[HSE06@PBE] ordered WSe1.5S0.5, isolated sheet, +1% uniaxial strain along a shortest lattice vector: calculated VBM–CBM gap = 2.0 eV
[SevenNet-0 (machine-learned potential)] ordered Ge0.75Si0.25 (P3m1), -3% biaxial strain in the (0001) plane: E_strained − E_unstrained = 13.13 meV atom⁻¹, average in-plane stress (tensile positive) = -3.194 GPa